Simulation summary

According to r2SCAN, the (010) surface of Sc3In2Te6 [C2/m] (12.3 Å film) has a work function of 5.1 eV.